DFT results

| crystal | symmetry | theory | remark | electron effective mass [m_0] |
|---|---|---|---|---|
| Ba$_2$ZnO$_2$Br$_2$ | C2/m | r²SCAN | - | 0.41 |
| Tl$_2$HSeBr | P2$_1$/m | GGA-PBEsol | doubtful | 0.25 |
| barium thiosilicate | P2$_1$/m | GGA-PBEsol | - | 0.90 |
| YLuV$_2$O$_8$ | I-4 | r2SCAN+D3(BJ)-ATM | - | 2.67 |
| HfSnSSe$_3$ | Cm | r2SCAN+rVV10 | doubtful | 0.40 |
| RbSnAs | P3m1 | TASK | - | 0.15 |
| Zn$_5$CdS$_2$Se$_4$ | P1 | HISS+SOC | - | 0.16 |
| yttrium niobate | C2/m | HSE | - | 1.15 |